DFT results

SnGeSi₄N₈ in Pm, No. 6 (-0.5% [100] uniaxial strain) was studied in mBJ (remark: doubtful), where its hole conductivity effective mass (directional harmonic mean) equals 1.727 m_0.
CAl₄Cl₆O in R3m, No. 160 was studied in r2SCAN+D3(BJ) (remark: doubtful), where its hole conductivity effective mass (directional harmonic mean) equals 1.515 m_0.
Within optB88-vdW, LaAuO2 in Pnnm (+1.5% biaxial strain in the (010) plane) (remark: doubtful) is found to have a hole conductivity effective mass (directional harmonic mean) of 1.053 m_0.
the lanthanum lutetium aluminum oxide LaLuAl₂O₆ in P3̄m1, No. 164 was studied in r2SCAN, where its hole conductivity effective mass (directional harmonic mean) equals 2.008 m_0 and its median of the optical transition energies equals 10.60 eV.
Within r2SCAN, InBr₂I in P6₃/mmc, No. 194 (remark: doubtful: it relaxed to a cell whose proportions differ from the given one's by over 8%) is found to have a hole conductivity effective mass (directional harmonic mean) of 1.231 m_0, an elastic modulus C11 of 7.94 GPa, an elastic modulus C12 of 7.50 GPa, an elastic modulus C13 of 14.39 GPa, an elastic modulus C33 of 30.07 GPa and an elastic modulus C44 of -2.50 GPa.
Within PBEsol, ordered Si₁.₅Ge₀.₅C in Cmc2₁, No. 36 (+1% [100] uniaxial strain) is found to have a hole conductivity effective mass (directional harmonic mean) of 0.638 m_0, a strain energy per atom of 1.087 meV/atom and a stress along the uniaxial loading direction (positive for tension) of 2.908 GPa.
C16H10ZnN4O2 in P-1 (at 4 GPa) was studied in r2SCAN, where its hole conductivity effective mass (directional harmonic mean) equals 1.738 m_0.
Ge2SSe3 in Cm was studied in r2SCAN+rVV10, where its hole conductivity effective mass (directional harmonic mean) equals 1.547 m_0.
Within r2SCAN, the magnesium manganese oxide Mg₇MnO₈ in P4/mmm, No. 123 (remark: doubtful) is found to have a hole conductivity effective mass (directional harmonic mean) of 0.768 m_0.
Within r2SCAN, RaAgSF in P4/nmm (-1.5% uniaxial strain along [001]) is found to have a hole conductivity effective mass (directional harmonic mean) of 0.816 m_0, a strain energy per atom of 0.707 meV/atom and a stress along the uniaxial loading direction (positive for tension) of -0.586 GPa.
Within TPSS, ZnCdGeSe₄ in I4̄, No. 82 (-4.5% (001) biaxial strain, out-of-plane dimension fixed) (remark: doubtful) is found to have a hole conductivity effective mass (directional harmonic mean) of 0.527 m_0.
the sodium aluminum fluoride Na₃AlF₆ in I4/mmm, No. 139 (P = 5 GPa) was studied in r2SCAN (remark: doubtful), where its hole conductivity effective mass (directional harmonic mean) equals 4.687 m_0.
Zn₇S₃Se₄ in Imm2, No. 44 (+1% (001) biaxial strain, out-of-plane dimension fixed) was studied in PBEsol, where its hole conductivity effective mass (directional harmonic mean) equals 0.298 m_0, its strain energy per atom equals 1.670 meV/atom and its mean in-plane stress σ_∥ (positive = tensile) equals 1.464 GPa.
the sodium scandium tungsten oxide NaScW₂O₈ in P3̄m1, No. 164 was studied in r2SCAN (remark: doubtful), where its hole conductivity effective mass (directional harmonic mean) equals 3.741 m_0.
the lead zirconium tin oxide Pb₂ZrSnO₆ in Pmm2, No. 25 (ε_biax = +2% in the (001) plane) was studied in r2SCAN (remark: doubtful), where its hole conductivity effective mass (directional harmonic mean) equals 1.701 m_0.
Bi2Sb2STe5 in P2/m was studied in r2SCAN+D3(BJ), where its hole conductivity effective mass (directional harmonic mean) equals 0.141 m_0.
MgZnSe2 in P3m1 was studied in LDA, where its hole conductivity effective mass (directional harmonic mean) equals 0.331 m_0.
Within r2SCAN+D3(BJ), C₆H₁₄P₄O₄Te₂ in P1̄, No. 2 (ε_biax = +1.2% in the (001) plane) is found to have a hole conductivity effective mass (directional harmonic mean) of 2.331 m_0.
C7H8S in P21 (+3.6% biaxial strain in the (010) plane, other dimensions held) was studied in rVV10, where its hole conductivity effective mass (directional harmonic mean) equals 6.396 m_0, its strain energy per atom equals 1.508 meV/atom and its mean in-plane stress σ_∥ (positive = tensile) equals 0.605 GPa.
C₂H₆Mg in P2₁/c, No. 14 was studied in rVV10 (remark: doubtful), where its hole conductivity effective mass (directional harmonic mean) equals 2.048 m_0.
FrRbMnF5 in Pmmm was studied in PBEsol (remark: doubtful), where its hole conductivity effective mass (directional harmonic mean) equals 2.089 m_0.
ordered Sn₀.₂Ge₀.₈Te in Cm, No. 8 (-2% [100] uniaxial strain) was studied in PBEsol, where its hole conductivity effective mass (directional harmonic mean) equals 0.130 m_0, its strain energy per atom equals -0.189 meV/atom and its stress along the uniaxial loading direction (positive for tension) equals -0.043 GPa.
CaMgPH in P63mc was studied in r2SCAN, where its hole conductivity effective mass (directional harmonic mean) equals 0.558 m_0.
alpha-TeO2 in P41212 (+3% biaxial strain in the (001) plane) was studied in PBEsol (remark: doubtful: two programs disagree under PBEsol), where its hole conductivity effective mass (directional harmonic mean) equals 2.774 m_0.
the silver zinc fluoride Ag₃Zn₂F₇ in I4/mmm, No. 139 was studied in revTPSS, where its hole conductivity effective mass (directional harmonic mean) equals 4.071 m_0.
Within r2SCAN+rVV10, C₂H₇NS in Cc, No. 9 is found to have a hole conductivity effective mass (directional harmonic mean) of 1.295 m_0.
Within r2SCAN, RuAgF6 in R-3 (remark: doubtful) is found to have a hole conductivity effective mass (directional harmonic mean) of 1.448 m_0.
Within PBEsol, the lead mercury oxide Pb₄HgO₅ in I4/m, No. 87 (remark: doubtful) is found to have a hole conductivity effective mass (directional harmonic mean) of 0.511 m_0.
ilmenite-type SnZnO₃ in R3̄, No. 148 (-2% [0001] uniaxial strain) was studied in r2SCAN, where its hole conductivity effective mass (directional harmonic mean) equals 2.884 m_0, its strain energy per atom equals 2.838 meV/atom and its stress along the uniaxial loading direction (positive for tension) equals -3.745 GPa.
Within PBEsol+D3(BJ), C₁₄N₂H₆SeS in P1, No. 1 (remark: doubtful) is found to have a hole conductivity effective mass (directional harmonic mean) of 0.551 m_0.
Within TASK, Rb₂SeBr₆ in Fm3̄m, No. 225 (at the lattice parameters of Rb₂SeCl₆) is found to have a hole conductivity effective mass (directional harmonic mean) of 1.471 m_0.
Ga4Al4P5As3 in Pmm2 was studied in r2SCAN, where its hole conductivity effective mass (directional harmonic mean) equals 0.269 m_0 and its median of the optical transition energies equals 4.850 eV.